Q: What does LAK on r²SCAN geometries give for an O atom (neighbours Ga at 1.86 Å (which has 4 O), Ga at 1.91 Å (4 O), Ga at 2.03 Å (5 O); 3.89 Å from the defect) at interstitial H (charge -1; as H on metal; nearest metals Ga at 1.6 Å, Ga at 1.9 Å, Ga at 2.8 Å, Ga at 2.9 Å and Ga at 2.9 Å) in amorphous Ga2O3 (remark: such values missed their lab check; a learned potential made the glass; usually not the lowest form at this charge)?
A: The quadrupole coupling C_Q of ¹⁷O is 5.32 MHz and the field-gradient asymmetry η is 0.64.

Task: estimate the LAK on r²SCAN geometries result for an O atom (bonded to 1 Ga and 3 Zn; 3.20 Å from the defect) at an O vacancy (charge 0; the missing O was bonded to 1 In, 1 Ga and 2 Zn; nearest metals Ga at 1.5 Å, Zn at 1.5 Å, Zn at 2.3 Å, In at 2.7 Å and Ga at 3.4 Å) in amorphous oxide with a metal composition of In:Ga:Zn = 1:3:2 (remark: such values missed their lab check; a learned potential made the glass).
Answer: quadrupole coupling C_Q of ¹⁷O 2.52 MHz

Q: What does r2SCAN give for an O atom (bonded to 2 In and 1 Ga; 3.49 Å from the defect) at an O vacancy (charge +2; the missing O was bonded to 2 In and 2 Zn; nearest metals Zn at 2.1 Å, In at 2.3 Å, In at 2.4 Å, Zn at 2.6 Å and Ga at 3.2 Å) in non-crystalline InGaZnO4 (remark: such values missed their lab check; a learned potential made the glass)?
A: The quadrupole coupling C_Q of ¹⁷O is 5.66 MHz and the field-gradient asymmetry η is 0.27.

Q: What does HSE06 on r²SCAN geometries give for an O atom (bonded to 2 In, 1 Ga and 1 Zn at 1.87 to 2.22 Å) in amorphous oxide with a metal composition of In:Ga:Zn = 2:1:2 (pristine, quenched model 2) (remark: such values missed their lab check; a learned potential made the glass)?
A: The quadrupole coupling C_Q of ¹⁷O is -1.93 MHz.

Task: estimate the r2SCAN result for an O atom (bonded to 4 In; 3.34 Å from the defect) at an O vacancy (charge 0; the missing O was bonded to 3 In; nearest metals In at 1.9 Å, In at 2.0 Å, In at 2.3 Å, In at 3.5 Å and In at 3.8 Å) in amorphous oxide with a metal composition of In:Ga:Zn = 10:1:1 (remark: such values missed their lab check; a learned potential made the glass; it may ionize in a larger cell).
Answer: quadrupole coupling C_Q of ¹⁷O 2.63 MHz and field-gradient asymmetry η 0.78

Task: estimate the HSE06 on r²SCAN geometries result for an O atom (bonded to 3 In and 1 Zn; 3.57 Å from the defect) at interstitial H (charge -1; as a hydroxyl; nearest metals In at 2.7 Å, In at 2.7 Å, In at 2.9 Å, In at 3.1 Å and Zn at 3.1 Å) in non-crystalline In-Zn oxide of metal composition In:Zn = 1:1 (remark: such values missed their lab check; a learned potential made the glass; it may ionize in a larger cell; metals trap two of the electrons, and in HSE06 such forms are almost never as stable as charge +1; includes a lasting rearrangement of the glass).
Answer: quadrupole coupling C_Q of ¹⁷O 2.27 MHz

Q: What does r2SCAN give for an O atom (bonded to 4 Zn; 3.52 Å from the defect) at interstitial H (charge -1; as a hydroxyl; nearest metals Zn at 2.4 Å, Zn at 2.4 Å, In at 2.5 Å, In at 2.6 Å and Zn at 3.4 Å) in non-crystalline In-Zn oxide of metal composition In:Zn = 1:3 (remark: such values missed their lab check; a learned potential made the glass; it may ionize in a larger cell; metals trap two of the electrons, and in HSE06 such forms are almost never as stable as charge +1)?
A: The quadrupole coupling C_Q of ¹⁷O is 2.53 MHz and the field-gradient asymmetry η is 0.40.

Q: What does LAK on r²SCAN geometries give for an O atom (bonded to 3 Ga; 3.01 Å from the defect) at an O vacancy holding two H (charge +2; as one H on metal and a hydroxyl; the missing O was bonded to 4 Ga; nearest metals Ga at 1.8 Å, Ga at 2.0 Å, Ga at 2.2 Å, Ga at 2.2 Å and Ga at 3.3 Å) in non-crystalline In-Ga oxide of metal composition In:Ga = 1:2 (remark: such values missed their lab check; a learned potential made the glass)?
A: The quadrupole coupling C_Q of ¹⁷O is -5.75 MHz.